First-principles data

Within r²SCAN+SOC, trigonal AlErSi2 (P-3m1, #164) is found to have a magnetic moment of 0.68 μ_B/atom.
Within LAK, trigonal Cu5Au4Co (P3m1, #156) is found to have a magnetic moment of 0.20 μ_B/atom.
Within HSE06, trigonal TiLiCs2Cl6 (P-3m1, #164) is found to have a magnetic moment of 0.10 μ_B/atom.
tetragonal MnCs2F4 (I4/mmm, #139) was studied in WC, where its magnetic moment equals 0.71 μ_B/atom.
AgNi3Cu2 (P-3m1) was studied in HSE06, where its magnetic moment equals 0.45 μ_B/atom.
Within HISS, tetragonal Cu3Ti2 (I4/mmm, #139) (+1.5% shear, axes [001] and [100]) is found to have a magnetic moment of 0.39 μ_B/atom.
Within HSE06, cubic CuFe7 (Fm-3m, #225) is found to have a magnetic moment of 2.67 μ_B/atom.
Within r2SCAN, PbVS3 (Cmc21) (spins alternating (001) planes) is found to have a magnetic moment of 0.00 μ_B/atom.